First-principles data

compound & space group & functional & result \\
\hline
LuInO₃ & Pnma, no. 62 & r2SCAN meta-GGA & effective mass of holes in the a direction 0.90 m₀; hole effective mass along [001] 2.4 m₀; mh* along b 2.6 m₀ \\
Hf₂CuAl₃ & Cm, no. 8 & r2SCAN meta-GGA & Fermi-level DOS projected onto Hf 5d orbitals (per eV per Hf atom) 0.71; Fermi-level DOS projected onto Cu 3d orbitals (per eV per Cu atom) 0.11; Fermi-level DOS projected onto Al 3p orbitals (per eV per Al atom) 0.13 \\
Cs₂PaNpS₄ & P2/m, no. 10 & r²SCAN+rVV10 & 5f-projected electron count per Np site in the occupied bands 4.2; Np 5f-band center vs. EF (occupied states) -1.24 eV; 3p-projected electron count per S site in the occupied bands 4.7; S 3p-band center vs. EF (occupied states) -4.03 eV \\
Au2GaAl & P21/c & r2SCAN meta-GGA & mean Bader charge on gold atoms -1.25 e; mean Bader charge on gallium atoms 0.59 e; mean Bader charge on aluminum atoms 1.90 e \\